DFT results

BaTe [Pm-3m], holes | HSE06 + spin-orbit coupling | thermopower at 900 K for a doping level of 1e+18 cm⁻³ 660 uV/K | thermopower at 900 K for a doping level of 1e+19 cm⁻³ 463 uV/K | thermopower at 900 K for a doping level of 1e+20 cm⁻³ 273 uV/K | thermopower at 900 K for a doping level of 1e+21 cm⁻³ 125 uV/K
SrYSi4N7 [P63mc, hexagonal], valence-band holes | r2SCAN + spin-orbit coupling | thermopower at 900 K for a doping level of 1e+18 cm⁻³ 780 uV/K | thermopower at 900 K for a doping level of 1e+19 cm⁻³ 581 uV/K | thermopower at 900 K for a doping level of 1e+20 cm⁻³ 383 uV/K | thermopower at 900 K for a doping level of 1e+21 cm⁻³ 184 uV/K
beta-KBiS2, valence-band holes | HSE06 + spin-orbit coupling | thermopower at 900 K for a doping level of 1e+18 cm⁻³ 852 uV/K | thermopower at 900 K for a doping level of 1e+19 cm⁻³ 658 uV/K | thermopower at 900 K for a doping level of 1e+20 cm⁻³ 460 uV/K | thermopower at 900 K for a doping level of 1e+21 cm⁻³ 259 uV/K
Ba2ZrTiS6 [R-3m, rhombohedral], valence-band holes | HSE06 + spin-orbit coupling | thermopower at 900 K for a doping level of 1e+18 cm⁻³ 34 uV/K | thermopower at 900 K for a doping level of 1e+19 cm⁻³ 465 uV/K | thermopower at 900 K for a doping level of 1e+20 cm⁻³ 313 uV/K | thermopower at 900 K for a doping level of 1e+21 cm⁻³ 150 uV/K
LaYS2F2 [P4mm, tetragonal], valence-band holes | r2SCAN + spin-orbit coupling | thermopower at 900 K for a doping level of 1e+18 cm⁻³ 776 uV/K | thermopower at 900 K for a doping level of 1e+19 cm⁻³ 578 uV/K | thermopower at 900 K for a doping level of 1e+20 cm⁻³ 382 uV/K | thermopower at 900 K for a doping level of 1e+21 cm⁻³ 196 uV/K
monoclinic double perovskite Sr2InNbO6, CB electrons | HSE06 + spin-orbit coupling | thermopower at 900 K for a doping level of 1e+18 cm⁻³ -817 uV/K | thermopower at 900 K for a doping level of 1e+19 cm⁻³ -619 uV/K | thermopower at 900 K for a doping level of 1e+20 cm⁻³ -422 uV/K | thermopower at 900 K for a doping level of 1e+21 cm⁻³ -235 uV/K
ZnAl2B28 [P1, triclinic], valence-band holes | r2SCAN + spin-orbit coupling (remark: The undoped crystal's own electrons and holes change the coefficient by 10 μV/K or more up to 10¹⁹ per cm³ at 900 K, and the second set's often at heavier doping and lower temperature too. Those values hang on the gap, and on giving electrons and holes the same relaxation time. r2SCAN usually makes a gap too narrow. HSE06 gives these bands a gap of 1.27 eV) | thermopower at 900 K for a doping level of 1e+18 cm⁻³ 109 uV/K | thermopower at 900 K for a doping level of 1e+19 cm⁻³ 455 uV/K | thermopower at 900 K for a doping level of 1e+20 cm⁻³ 307 uV/K | thermopower at 900 K for a doping level of 1e+21 cm⁻³ 121 uV/K
In3AsTeSe2 [Cm], electrons | r2SCAN + spin-orbit coupling (remark: The undoped crystal's own electrons and holes change the coefficient by 10 μV/K or more up to 10¹⁸ per cm³ at 900 K, and the second set's often at heavier doping and lower temperature too. Those values hang on the gap, and on giving electrons and holes the same relaxation time. r2SCAN usually makes a gap too narrow. HSE06 gives these bands a gap of 1.10 eV) | thermopower at 900 K for a doping level of 1e+18 cm⁻³ -338 uV/K | thermopower at 900 K for a doping level of 1e+19 cm⁻³ -196 uV/K | thermopower at 900 K for a doping level of 1e+20 cm⁻³ -100 uV/K
TlHoSe2 [R-3m, rhombohedral], CB electrons | r2SCAN + spin-orbit coupling | thermopower at 900 K for a doping level of 1e+18 cm⁻³ -780 uV/K | thermopower at 900 K for a doping level of 1e+19 cm⁻³ -585 uV/K | thermopower at 900 K for a doping level of 1e+20 cm⁻³ -388 uV/K | thermopower at 900 K for a doping level of 1e+21 cm⁻³ -200 uV/K
Cu9SbAs2S12 [I-42m, tetragonal], valence-band holes | r2SCAN + spin-orbit coupling (remark: The undoped crystal's own electrons and holes change the coefficient by 10 μV/K or more up to 10²⁰ per cm³ at 300 K, up to 10²⁰ at 600 K and up to 10²¹ at 900 K, and the second set's often at heavier doping and lower temperature too. Those values hang on the overlap, and on giving electrons and holes the same relaxation time. r2SCAN can close a real gap. HSE06 gives these bands a gap of 0.62 eV) | thermopower at 900 K for a doping level of 1e+18 cm⁻³ 32 uV/K | thermopower at 900 K for a doping level of 1e+19 cm⁻³ 34 uV/K | thermopower at 900 K for a doping level of 1e+20 cm⁻³ 55 uV/K | thermopower at 900 K for a doping level of 1e+21 cm⁻³ 120 uV/K
Ag2GeO3 [P212121], holes | HSE06 + spin-orbit coupling | thermopower at 900 K for a doping level of 1e+18 cm⁻³ 718 uV/K | thermopower at 900 K for a doping level of 1e+19 cm⁻³ 549 uV/K | thermopower at 900 K for a doping level of 1e+20 cm⁻³ 352 uV/K | thermopower at 900 K for a doping level of 1e+21 cm⁻³ 168 uV/K
Y6TeO12 [R-3, rhombohedral], valence-band holes | HSE06 + spin-orbit coupling | thermopower at 900 K for a doping level of 1e+18 cm⁻³ 849 uV/K | thermopower at 900 K for a doping level of 1e+19 cm⁻³ 650 uV/K | thermopower at 900 K for a doping level of 1e+20 cm⁻³ 452 uV/K | thermopower at 900 K for a doping level of 1e+21 cm⁻³ 252 uV/K
KBPO4F [Cc, monoclinic], CB electrons | HSE06 + spin-orbit coupling | thermopower at 900 K for a doping level of 1e+18 cm⁻³ -561 uV/K | thermopower at 900 K for a doping level of 1e+19 cm⁻³ -364 uV/K | thermopower at 900 K for a doping level of 1e+20 cm⁻³ -178 uV/K
cryolite-type Na3GaF6, valence-band holes | r2SCAN + spin-orbit coupling (remark: The holes are so heavy that they may hop rather than move in bands, which the calculation assumes) | thermopower at 900 K for a doping level of 1e+18 cm⁻³ 955 uV/K | thermopower at 900 K for a doping level of 1e+19 cm⁻³ 757 uV/K | thermopower at 900 K for a doping level of 1e+20 cm⁻³ 559 uV/K | thermopower at 900 K for a doping level of 1e+21 cm⁻³ 361 uV/K
CdGa4Sb4Se [R3m], electrons | r2SCAN + spin-orbit coupling (remark: The undoped crystal's own electrons and holes change the coefficient by 10 μV/K or more up to 10¹⁸ per cm³ at 600 K and up to 10¹⁸ at 900 K, and the second set's often at heavier doping and lower temperature too. Those values hang on the gap, and on giving electrons and holes the same relaxation time. r2SCAN usually makes a gap too narrow. HSE06 gives these bands a gap of 0.60 eV) | thermopower at 900 K for a doping level of 1e+18 cm⁻³ -225 uV/K | thermopower at 900 K for a doping level of 1e+19 cm⁻³ -247 uV/K | thermopower at 900 K for a doping level of 1e+20 cm⁻³ -170 uV/K
Ba2SiSe3S [P21/m, monoclinic], CB electrons | HSE06 + spin-orbit coupling | thermopower at 900 K for a doping level of 1e+18 cm⁻³ -671 uV/K | thermopower at 900 K for a doping level of 1e+19 cm⁻³ -474 uV/K | thermopower at 900 K for a doping level of 1e+20 cm⁻³ -280 uV/K | thermopower at 900 K for a doping level of 1e+21 cm⁻³ -120 uV/K
C10H16Ag2I4N4 [P-1, triclinic], valence-band holes | r2SCAN + spin-orbit coupling | thermopower at 900 K for a doping level of 1e+18 cm⁻³ 707 uV/K | thermopower at 900 K for a doping level of 1e+19 cm⁻³ 509 uV/K | thermopower at 900 K for a doping level of 1e+20 cm⁻³ 310 uV/K | thermopower at 900 K for a doping level of 1e+21 cm⁻³ 108 uV/K
Cd3ZnO4 [Cmmm, orthorhombic], valence-band holes | r2SCAN + spin-orbit coupling (remark: The undoped crystal's own electrons and holes change the coefficient by 10 μV/K or more up to 10¹⁹ per cm³ at 300 K, up to 10²⁰ at 600 K and up to 10²⁰ at 900 K, and the second set's often at heavier doping and lower temperature too. Those values, of which some even have their sign reversed, hang on the gap, and on giving electrons and holes the same relaxation time. r2SCAN usually makes a gap too narrow. HSE06 gives these bands a gap of 0.92 eV) | thermopower at 900 K for a doping level of 1e+18 cm⁻³ -31 uV/K | thermopower at 900 K for a doping level of 1e+19 cm⁻³ -10 uV/K | thermopower at 900 K for a doping level of 1e+20 cm⁻³ 190 uV/K | thermopower at 900 K for a doping level of 1e+21 cm⁻³ 220 uV/K
β-LiAg [Pm-3m, cubic], valence-band holes | HSE06 + spin-orbit coupling | thermopower at 900 K for a doping level of 1e+18 cm⁻³ -8 uV/K | thermopower at 900 K for a doping level of 1e+19 cm⁻³ -8 uV/K | thermopower at 900 K for a doping level of 1e+20 cm⁻³ -8 uV/K | thermopower at 900 K for a doping level of 1e+21 cm⁻³ -8 uV/K
CsNaS [P4/nmm, tetragonal], CB electrons | HSE06 + spin-orbit coupling | thermopower at 900 K for a doping level of 1e+18 cm⁻³ -611 uV/K | thermopower at 900 K for a doping level of 1e+19 cm⁻³ -414 uV/K | thermopower at 900 K for a doping level of 1e+20 cm⁻³ -226 uV/K | thermopower at 900 K for a doping level of 1e+21 cm⁻³ -70 uV/K
PtSeS [P3m1, trigonal], CB electrons | r2SCAN + spin-orbit coupling (remark: The undoped crystal's own electrons and holes change the coefficient by 10 μV/K or more up to 10¹⁸ per cm³ at 300 K, up to 10¹⁹ at 600 K and up to 10²⁰ at 900 K, and the second set's often at heavier doping and lower temperature too. Those values hang on the gap, and on giving electrons and holes the same relaxation time. r2SCAN usually makes a gap too narrow. HSE06 gives these bands a gap of 0.58 eV) | thermopower at 900 K for a doping level of 1e+18 cm⁻³ -116 uV/K | thermopower at 900 K for a doping level of 1e+19 cm⁻³ -149 uV/K | thermopower at 900 K for a doping level of 1e+20 cm⁻³ -290 uV/K | thermopower at 900 K for a doping level of 1e+21 cm⁻³ -183 uV/K
CaVSbO6 [P-31c, trigonal], CB electrons | r2SCAN + spin-orbit coupling | thermopower at 900 K for a doping level of 1e+18 cm⁻³ -724 uV/K | thermopower at 900 K for a doping level of 1e+19 cm⁻³ -526 uV/K | thermopower at 900 K for a doping level of 1e+20 cm⁻³ -329 uV/K | thermopower at 900 K for a doping level of 1e+21 cm⁻³ -145 uV/K
rhombohedral AgBiSe2 [R-3m, rhombohedral], CB electrons | HSE06 + spin-orbit coupling | thermopower at 900 K for a doping level of 1e+18 cm⁻³ 106 uV/K | thermopower at 900 K for a doping level of 1e+19 cm⁻³ -54 uV/K | thermopower at 900 K for a doping level of 1e+20 cm⁻³ -184 uV/K | thermopower at 900 K for a doping level of 1e+21 cm⁻³ -94 uV/K
Ba2ZnAs2 [Ibam, orthorhombic], valence-band holes | HSE06 + spin-orbit coupling | thermopower at 900 K for a doping level of 1e+18 cm⁻³ 680 uV/K | thermopower at 900 K for a doping level of 1e+19 cm⁻³ 525 uV/K | thermopower at 900 K for a doping level of 1e+20 cm⁻³ 328 uV/K | thermopower at 900 K for a doping level of 1e+21 cm⁻³ 132 uV/K
NaBaIrH6 [F-43m, cubic], valence-band holes | HSE06 + spin-orbit coupling (remark: The holes are so heavy that they may hop rather than move in bands, which the calculation assumes) | thermopower at 900 K for a doping level of 1e+18 cm⁻³ 837 uV/K | thermopower at 900 K for a doping level of 1e+19 cm⁻³ 639 uV/K | thermopower at 900 K for a doping level of 1e+20 cm⁻³ 440 uV/K | thermopower at 900 K for a doping level of 1e+21 cm⁻³ 238 uV/K
YScO3 [R-3, rhombohedral], CB electrons | r2SCAN + spin-orbit coupling | thermopower at 900 K for a doping level of 1e+18 cm⁻³ -844 uV/K | thermopower at 900 K for a doping level of 1e+19 cm⁻³ -646 uV/K | thermopower at 900 K for a doping level of 1e+20 cm⁻³ -448 uV/K | thermopower at 900 K for a doping level of 1e+21 cm⁻³ -253 uV/K
Al2Te5 [C2/m, monoclinic], valence-band holes | HSE06 + spin-orbit coupling | thermopower at 900 K for a doping level of 1e+18 cm⁻³ 692 uV/K | thermopower at 900 K for a doping level of 1e+19 cm⁻³ 495 uV/K | thermopower at 900 K for a doping level of 1e+20 cm⁻³ 301 uV/K | thermopower at 900 K for a doping level of 1e+21 cm⁻³ 124 uV/K
SrAg2SnS4 [I222, orthorhombic], valence-band holes | HSE06 + spin-orbit coupling | thermopower at 900 K for a doping level of 1e+18 cm⁻³ 539 uV/K | thermopower at 900 K for a doping level of 1e+19 cm⁻³ 344 uV/K | thermopower at 900 K for a doping level of 1e+20 cm⁻³ 162 uV/K
Sb3SeS3 [P-1, triclinic], CB electrons | HSE06 + spin-orbit coupling | thermopower at 900 K for a doping level of 1e+18 cm⁻³ -4 uV/K | thermopower at 900 K for a doping level of 1e+19 cm⁻³ -4 uV/K | thermopower at 900 K for a doping level of 1e+20 cm⁻³ -4 uV/K | thermopower at 900 K for a doping level of 1e+21 cm⁻³ 1 uV/K
orthorhombic LaGaO3, valence-band holes | HSE06 + spin-orbit coupling | thermopower at 900 K for a doping level of 1e+18 cm⁻³ 878 uV/K | thermopower at 900 K for a doping level of 1e+19 cm⁻³ 680 uV/K | thermopower at 900 K for a doping level of 1e+20 cm⁻³ 482 uV/K | thermopower at 900 K for a doping level of 1e+21 cm⁻³ 284 uV/K
Rb2(H3PO4)(SeO4) [Pc, monoclinic], CB electrons | HSE06 + spin-orbit coupling | thermopower at 900 K for a doping level of 1e+18 cm⁻³ -574 uV/K | thermopower at 900 K for a doping level of 1e+19 cm⁻³ -376 uV/K | thermopower at 900 K for a doping level of 1e+20 cm⁻³ -189 uV/K | thermopower at 900 K for a doping level of 1e+21 cm⁻³ -46 uV/K
ZnInGaTe2Se2 [P1, triclinic], CB electrons | r2SCAN + spin-orbit coupling | thermopower at 900 K for a doping level of 1e+18 cm⁻³ -479 uV/K | thermopower at 900 K for a doping level of 1e+19 cm⁻³ -294 uV/K | thermopower at 900 K for a doping level of 1e+20 cm⁻³ -164 uV/K